Calculated properties

β-Si3N4(0001) with 6.0 OH and 6.0 NH per nm², tetrakis(dimethylamido)hafnium adsorbed, 1.50 nm² cell; r2SCAN+rVV10 (remark: the slab has a lower form); change in the cell's dipole moment on adsorption (positive if its positive end points outward) 1.05 e Å; zero-point correction to the adsorption energy 0.05 eV; harmonic entropy of adsorption (250 °C, 1 bar) -244 J/(mol K)